Co$_{2}$Al$_{5}$ [P6$_{3}$/mmc], point defect Sn$_{\mathrm{Co}}$ (12-fold site), sublattice concentration 1/8 | DFT (LDA) | electronic density of states near the Fermi level (within about 0.4 eV) 0.380 states/eV per atom
Pd$_{2}$Au$_{6}$Al, (100) slab, roughly 14 angstroms thick, using the ordered phase's crystallographic axes | hybrid DFT (HSE06) (remark: doubtful) | work function 4.9 eV